Computed values

| formula | method | remark | result |
|---|---|---|---|
| SnO2-ended BaSnO$_{3}$(001) with a Ta(110) overlayer | r2SCAN+rVV10 | this method failed its lab check | reversible work per unit area to separate the interface into two free surfaces 2.93 J m⁻²; work of adhesion W$_{ad}$ (at most 2γ_metal) 2.93 J m⁻²; contact angle 89 ° |
| NbC(110) with an Al(111) overlayer | r2SCAN+rVV10 | this method failed its lab check | reversible work per unit area to separate the interface into two free surfaces 3.49 J m⁻²; work of adhesion W$_{ad}$ (at most 2γ_metal) 2.06 J m⁻²; contact angle 0 ° |
| In(101)/ScAs(100) stack | r2SCAN+rVV10 | - | work per unit area to separate the interface into two free surfaces 0.82 J m⁻²; minimum distance across the interface d$_{min}$ 2.81 Å; ΔΦ (In relative to ScAs) -0.34 eV |
| FeNi$_{3}$(110)/cubic HfO$_{2}$(110) stack | r2SCAN+rVV10 | this method failed a lab check: work of separation | work per unit area to separate the interface into two free surfaces 2.68 J m⁻² |
| Sb$_{2}$Te$_{3}$(0001)/Al$_{4}$C$_{3}$(0001) stack | r2SCAN+rVV10 | - | work per unit area to separate the interface into two free surfaces 0.37 J m⁻²; minimum distance across the interface d$_{min}$ 3.15 Å; interface dipole potential 0.47 eV |
| NaMgF$_{3}$(010)/SrTiO$_{3}$(100) stack | r2SCAN+rVV10 | - | work per unit area to separate the interface into two free surfaces 2.01 J m⁻²; minimum distance across the interface d$_{min}$ 1.98 Å; interface dipole potential 0.89 eV |
| Fe(110)/CaAg(001) stack | r2SCAN+rVV10 | - | work per unit area to separate the interface into two free surfaces 2.48 J m⁻²; minimum distance across the interface d$_{min}$ 2.63 Å; ΔΦ (Fe relative to CaAg) 1.87 eV |
| Fd-3m YPt2(110) on P3121 Te(10-10) | r2SCAN+rVV10 | this method failed a lab check: work of separation | work per unit area to separate the interface into two free surfaces 1.99 J m⁻² |
| P6/mmm ThNi2(10-10) on Cmc21 Sr2Nb2O7(010) | r2SCAN+rVV10 | this method failed a lab check: work of separation | work per unit area to separate the interface into two free surfaces 1.77 J m⁻² |
| P63/mmc Cr2AlC(0001) on Pca21 ZrO2(210) | r2SCAN+rVV10 | this method failed a lab check: work of separation | work per unit area to separate the interface into two free surfaces 1.79 J m⁻² |
| MgGeAs$_{2}$(101)/AgInS$_{2}$(101) stack, coincidence cell 2 | r2SCAN+rVV10 | - | reversible work per unit area to separate the interface into two free surfaces 0.98 J m⁻²; closest atomic contact across the interface 2.24 Å; interface dipole energy -0.98 eV |
| triclinic HfZrO$_{4}$(101) [baddeleyite (-101)]/HgCdO$_{2}$(11$\bar{1}$) stack | r2SCAN+rVV10 | - | work per unit area to separate the interface into two free surfaces 1.42 J m⁻²; minimum distance across the interface d$_{min}$ 2.10 Å; interface dipole potential 0.92 eV |